First-principles data

At the r²SCAN with HSE06's opening level, SiO<sub>2</sub>(amorphous)/HfO<sub>2</sub>(largely crystalline) with a layer of LaO_x (remark: a learned potential made the glass) shows a computed slab E<sub>g</sub> of 4.994 eV. At the r²SCAN with HSE06's opening level, amorphous SiO2/largely crystalline HfO2 with an oxide layer of 50% La and 50% U (remark: a learned potential made the glass) shows a computed slab E<sub>g</sub> of 2.892 eV. At the r²SCAN with HSE06's opening level, amorphous SiO<sub>2</sub>/largely crystalline HfO<sub>2</sub> with a mixed oxide layer of 50% Po and 50% Ta (remark: a learned potential made the glass) shows a computed slab E<sub>g</sub> of 3.744 eV. According to r²SCAN with HSE06's opening, amorphous SiO2/largely crystalline HfO2 with an oxide layer of 75% Mg and 25% Ge (remark: a learned potential made the glass) has a computed slab E<sub>g</sub> of 4.777 eV. At the r²SCAN with HSE06's opening level, amorphous SiO<sub>2</sub>/largely crystalline HfO<sub>2</sub> with a mixed oxide layer of 75% Lu and 25% Al (remark: a learned potential made the glass) shows a computed slab E<sub>g</sub> of 4.939 eV. At the r²SCAN with HSE06's opening level, SiO<sub>2</sub>(amorphous)/HfO<sub>2</sub>(largely crystalline) with a layer of PmO_x (remark: a learned potential made the glass; 4f levels left out) shows a computed slab E<sub>g</sub> of 4.826 eV. According to r²SCAN with HSE06's opening, amorphous SiO2/largely crystalline HfO2 with an oxide layer of Tm (remark: a learned potential made the glass; 4f levels left out) has a computed slab E<sub>g</sub> of 4.944 eV. According to r²SCAN with HSE06's opening, SiO<sub>2</sub>(amorphous)/HfO<sub>2</sub>(largely crystalline) with a layer of TeO_x (remark: a learned potential made the glass) has a computed slab E<sub>g</sub> of 3.828 eV.